According to SG4, ordered Sr0.5Ca0.5LaPt4 (No. 12) has a formation energy of -0.73 eV per atom.